Compound	Symmetry	Case	Method	Remark	E_vac − E_F [eV]	measured
GaAlSb₂ (010)	Cm	8.4 Å thick film	PBE	-	4.5	-
MnP	Pnma	(100) surface, 5.1 Å film	PBE	-	4.7	-
RuCuAl₄ (100)	I422	6.0 Å thick film	PBE	-	4.3	-
fcc elemental ruthenium (111)	-	13.2 Å thick film	LDA	-	5.3	Ru (hexagonal close packed, P63/mmc): work function = 4.71 eV
titanium monosulphide (TiS)	-	thin (101̄0)-oriented layer, thickness ≈ 8 Å	HSE06	doubtful: this k-mesh is coarse for a metal	3.8	-
α-zirconium monosilicide (010)	-	7.6 Å thick film	PBE	-	3.5	-
zirconium(III) nitride (ZrN)	-	thin (101̄0)-oriented layer, ca. 8 Å thick, outermost nitrogen exchanged for phosphorus	LDA	-	5.2	-
PbGe (110)	F4̄3m	9.1 Å thick film	LDA	-	4.5	-